Simulation summary

| Compound | Space group | System | Functional | Remark | ⁹¹Zr anisotropic hyperfine coupling constant b (A∥ = a + 2b) [MHz] |
|---|---|---|---|---|---|
| monoclinic zirconia | - | Si at the Zr position adjacent to C at the O position, charge -1, spin 1/2, on the O site with 4 Zr at a mean 2.21 Å, about C1 symmetry, nucleus: Zr with 6 O at 2.04 to 2.30 Å and 1 C at 2.38 Å, 2.38 Å from the atom with the most spin | DD-PBE0 on HSE06 geometries | this charge is never the stable one; the isotropic part lacks core polarization | -11.0 |
| ordered Hf0.5Zr0.5O2 | Pc | Ti at the Hf position adjacent to Al at the Zr position, polar orthorhombic phase, Hf and Zr in alternate (001) planes, charge 0, spin 1/2, about C1 symmetry, nucleus: Zr with 7 O at 2.03 to 2.30 Å, 3.69 Å from the atom with the most spin | DD-PBE0 on HSE06 geometries | a lower, rearranged state exists; the isotropic part lacks core polarization | 0.14 |
| wurtzite aluminum nitride | - | Zr at the Al position adjacent to Ga at the Al position, charge 0, spin 1/2, about Cs symmetry, nucleus: Zr with 5 N at 2.06 to 2.72 Å, part of the defect and with the most spin | r2SCAN on HSE06 geometries | hardly checked against measurements for such a metal; the orbital term is left out, and may be large; the isotropic part lacks core polarization; in a test radical the isotropic part was over 25% off the all-electron value | 16.0 |
| ZrSiO4 | I41/amd | La on Zr's site, charge +1, spin 1, about C1 symmetry, nucleus: Zr with 8 O at 2.05 to 2.31 Å, 2.11 Å from the atom with the most spin | HSE06 | the defect's images may have set the spin's place; the isotropic part lacks core polarization | 0.23 |